Crystal, Functional, Remark, Result
Pm-3m LaPd3(100)/P-42_1m BaSe3(100) stack, r²SCAN+rVV10 with HSE06 band edges, this method failed a lab check: a barrier's change between two metals on one substrate, n-type SBH 1.51 eV; p-type SBH 0.34 eV
Fe(110) on Y2Si2O7(111) (thortveitite structure), r²SCAN+rVV10 with HSE06 band edges, the interface didn't stay intact, n-type SBH 2.41 eV
Pm-3m VIr3(100) on R-3m MgCN2(01-12), r²SCAN+rVV10 with HSE06 band edges, this method failed a lab check: a barrier's change between two metals on one substrate, n-type SBH 2.38 eV; p-type SBH 2.65 eV
Pm-3m TbMg(110)/Pnma GeSe(001) stack, r²SCAN+rVV10 with HSE06 band edges, this method failed a lab check: a barrier's change between two metals on one substrate; 4f levels left out, n-type SBH 1.32 eV; p-type SBH 0.01 eV
I4/mcm TiSb2(101)/F-43m GaAs(110) stack, r²SCAN+rVV10 with HSE06 band edges, this method failed a lab check: a barrier's change between two metals on one substrate, n-type SBH 0.68 eV; p-type SBH 0.62 eV
HfRh in contact with AlGaAs2(001), r²SCAN with HSE06 band edges, this method failed its lab check, n-type SBH 0.82 eV; p-type SBH 0.92 eV
I4_1/amd Sn(100)/F-43m ZnTe(110) stack, r²SCAN+rVV10 with HSE06 band edges, this method failed a lab check: a barrier's change between two metals on one substrate, n-type SBH 1.33 eV; p-type SBH 0.70 eV
Pm-3n Mo3Ga(100)/R-3c Al2O3(01-12) stack, r²SCAN+rVV10 with HSE06 band edges, this method failed a lab check: a barrier's change between two metals on one substrate, n-type SBH 3.47 eV; p-type SBH 4.72 eV